compound; symmetry; case; functional; remark; result
BaCuSi2O6; I4/mmm; (001) surface, ending in half a plane of Ba over CuO4, from the bulk band edges; DFT-r2SCAN; -; conduction band minimum below the vacuum level 1.57 eV
RbOH·H2O; Cmc21; N_O center, 4a site at (0, 0.47, 0.1); r²SCAN with HSE06 band edges; -; "zero-phonon energy for electron capture at a centre of charge 0 3.88 eV; E_rel (e⁻ capture at q = 0) 2.62 eV; average vibrational quantum for electron capture by a centre of charge 0 100 meV; Huang–Rhys factor (lower bound) for electron capture in the 0 charge state 26.2; classical ΔE_b for nonradiative electron capture at charge 0 0.15 eV; emission maximum assuming radiative electron capture by a center of charge 0 1.26 eV"
(001)-oriented B2 Ca1 O8 Si2 surface; P-1; outermost layer O, subsurface O and O; DFT-r2SCAN; -; outward relaxation of surface O atoms relative to the slab center -0.14 Å
KIrF6; R-3; (01-12) surface, ending in F over F, from the bulk band edges; DFT-HSE06; -; ionisation energy 8.61 eV
SrNi2V2O8; I41cd; (110) surface, ending in half a plane of O over O (out of NiV2O4), NiV2O3 (out of NiV2O4), half a plane of O, O, Sr2Ni2O2, O and 2 O; r²SCAN+U; -; sphere-integrated magnetic moment of the topmost nickel atoms 1.61 μ_B
RhSbO4; I41md; (101) surface, ending in half a plane of Sb over O, from the bulk band edges; DFT-r2SCAN; -; conduction band minimum below the vacuum level 4.56 eV
BaZnP2O7 (barium zinc pyrophosphate); P-1; H_i center; r²SCAN with HSE06 band edges; -; "transition level (+/-) above E_v 4.43 eV; transition level (+/-) below E_c 2.08 eV"
α-alumina; -; Zn_Al–Cu_i complex; DFT-HSE06; "Zn_Al–Cu_i(+2) can rearrange into a lower defect; Zn_Al–Cu_i can rearrange into a lower defect"; association energy for (Zn_Al–Cu_i)²⁺ formed from Zn_Al⁰ + Cu_i²⁺ (> 0 is attractive) 1.31 eV
(11-1)-oriented As2 K3 S8 Sm1 surface; C2/c; outermost layer half a plane of K, subsurface half a plane of K, half a plane of K and 3 S; r²SCAN+rVV10; -; E_surf 0.27 J/m2
(110)-oriented L12 Pt3In surface; Pm-3m; outermost layer half a plane of PtIn, subsurface 2 Pt; DFT-r2SCAN; -; scalar surface stress ½ Tr f (positive if tensile) 1.8 N/m
MgMoO4·H2O; P-1; Al_Mg center, in the growth regime where the defect forms most readily; r²SCAN with HSE06 band edges; further charges may be stable; midgap formation energy 0.01 eV
ordered zinc-blende In0.5Ga0.5As; P-4m2; Fe_i migration, singly positive, unpaired electrons: 3; DFT-HSE06; The search reached its limit of time before it had tried every likely hop, so a lower path is likelier than usual; energy barrier for migration within the (0 0 1) plane 0.34 eV
HfTe3 (hafnium tritelluride); P21/m; -; r²SCAN+rVV10; -; "E_exf per unit area 23.6 meV Å⁻²; exfoliation energy 68 meV atom⁻¹; Fermi-level DOS of the isolated layer 0.33 per eV per atom; monolayer work function 5.11 eV; layer thickness between outermost atomic planes 6.73 Å"
Fe0.25Ge0.75Se2; I-42d; configurationally random alloy; r²SCAN+rVV10; -; "average first-neighbour Ge–Se interatomic distance 2.37 Å; average first-neighbour Fe–Se interatomic distance 2.33 Å"
ordered ZnSiAs0.5P1.5; C2; v_P center, 2b position, fractional coordinates 0, 0.74, 0.5, optimal growth conditions for forming the defect; r²SCAN with HSE06 band edges; -; midgap formation energy 2.47 eV
rhombohedral aluminum carbide; -; H_i center; DFT-HSE06; -; "transition level (+/-) above E_v 1.42 eV; transition level (+/-) below E_c 0.74 eV"
double perovskite Ca2ScSbO6; -; v_Sb center, in the growth regime where the defect forms most readily; r²SCAN with HSE06 band edges; further charges may be stable; "charge-state +3 formation energy (E_F at the VB maximum) 2.29 eV; charge-state +2 formation energy (E_F at the VB maximum) 4.30 eV; charge-state +1 formation energy (E_F at the VB maximum) 6.31 eV; charge-state 0 formation energy (E_F at the VB maximum) 8.23 eV; charge-state -1 formation energy (E_F at the VB maximum) 9.92 eV; charge-state -2 formation energy (E_F at the VB maximum) 12.52 eV"
AgBO2 (silver metaborate); Cc; Ge_B center, host decomposition products as atomic reservoirs; r²SCAN with HSE06 band edges; further charges may be stable; midgap formation energy 2.05 eV
Cl1 H2 O6 Rb1 Se2 Zn1; P2/c; N_O center, Wyckoff position 4g (0.25, 0.45, 0.12); r²SCAN with HSE06 band edges; -; "N_unpaired (q = +1) 2; N_unpaired (q = 0) 1; N_unpaired (q = -1) 0.00"
2H-WSe2; P63/mmc; vacancy of Se next to a vacancy of W; DFT-r2SCAN; "a lower state of v_Se–v_W(-1) may be missing; the host may rearrange around v_Se–v_W(-2)"; double acceptor level (-/2-) above E_v 0.97 eV
(011)-oriented C20H26MnN4O12S2 surface; P-1; outermost layer H, subsurface H2O and 2 O; r²SCAN+rVV10; -; "occupied surface-state level above the bulk VBM 0.14 eV; scalar surface stress ½ Tr f (positive if tensile) 0.1 N/m"
(1-11)-oriented C18H20CuN4O6 surface; P-1; outermost layer H, subsurface OH4; r²SCAN+rVV10; -; "occupied surface-state level above the bulk VBM 0.19 eV; scalar surface stress ½ Tr f (positive if tensile) 0.2 N/m"
(001)-oriented zinc silicate-IV surface; -; outermost layer 2 O, subsurface Zn; DFT-r2SCAN; -; calculated surface gap 3.35 eV
In2 Se4 Te1; I4/m; Ni_Te center, in the growth regime where the defect forms most readily; r²SCAN+rVV10 with HSE06 band edges; further charges may be stable; "charge-state 0 formation energy (E_F at the VB maximum) 1.01 eV; charge-state -1 formation energy (E_F at the VB maximum) 2.61 eV; charge-state -2 formation energy (E_F at the VB maximum) 5.46 eV"